DFT results

Q: What does r2SCANh give for CuAl3As2Se2 [P-4m2]?
A: The calculated lowest direct bandgap is 2.00 eV, the calculated SOC-corrected band gap is 1.96 eV, the mass density is 4.23 g cm⁻³ and the formation energy ΔEcp relative to the most competing phases is 11 meV per atom.

Task: estimate the r2SCAN meta-GGA result for B1-MoN [Fm-3m] (no spin).
Answer: formation energy from the elements -0.1 eV/atom
Measurements on MoN (phase not stated) find a formation enthalpy of -17 kcal/mol.

Task: estimate the r2SCAN meta-GGA result for GaCrSe3 [Pnma].
Answer: G 21 GPa and Young's modulus 53 GPa

Q: What does r2SCAN meta-GGA give for the (110) facet of Ba8ZrTi7O24 [I4mm]?
A: The surface formation energy is 1.4 J/m2.

Q: What does r2SCAN meta-GGA give for an O_{i} center in HfAs2 [Pnma]?
A: The binding energy of a single interstitial O atom is 1.54 eV and the volume change on inserting one O atom is 12.2 Å3.

Q: What does r2SCAN meta-GGA give for the (01-12) surface of Li8Pb3 [R-3m]?
A: The work function Φ is 3.0 eV.

Task: estimate the r2SCANh result for cubic Ag3PO4.
Answer: calculated lowest direct bandgap 1.60 eV, calculated SOC-corrected band gap 1.46 eV, mass density 6.39 g cm⁻³ and formation energy ΔEcp relative to the most competing phases 5 meV per atom
In experiments on it, the density is 6.37 g/cm³ (cubic, 298 K).

Q: What does r2SCAN meta-GGA give for Ag16Mg8ScGa7F56 [C2/m]?
A: The magnetic moment is 0.0 Bohr magnetons per atom.

Task: estimate the r2SCAN+rVV10 result for the (100) facet of MgSnF4 [C2].
Answer: electron affinity χ from a semilocal functional 2.46 eV and ionisation energy I at the semilocal level 6.32 eV

Task: estimate the HSE06 hybrid DFT result for Ca4DyO(BO3)3 [Cm] (remark: 4f levels left out).
Answer: calculated electronic band gap 6.3 eV

Task: estimate the r2SCAN meta-GGA result for Pr2Zr2O7 [Fd-3m].
Answer: ion-clamped dielectric constant (r²SCAN) 4.45

Q: What does the study of a molecule's splitting in DFT (r2SCAN, on a path from the gas that only a learned potential relaxed) give for the (10-14) facet of LaZrN2 [R-3m] (remark: on (10−14))?
A: The dissociative adsorption barrier of gas-phase H2O (r2SCAN) is 0.00 eV.

Q: What does PBEsol against the same structure relaxed again give for L12 NdPt3 (compare: structure)?
A: The E − E_ref (PBEsol, ref: lower-energy structure in the trial report) is 70 meV per atom.

Q: What does PET-MAD, on structures that it relaxed and DFT didn't give for the (103) surface of LaNi2Ga5 [Immm] (remark: on (103), with the saddle 0.62 eV below the gas)?
A: The energy barrier for dissociating gaseous H2S on the surface from a machine learning force field (MLFF), with structures optimised by the same model is 0.00 eV.

Q: What does r2SCAN meta-GGA give for fergusonite TmNbO4 (remark: 4f levels left out)?
A: The calculated electronic band gap is 4.1 eV.

Q: What does HSE06 hybrid DFT give for CaIr2O6 [P-31m]?
A: The calculated electronic band gap is 1.7 eV.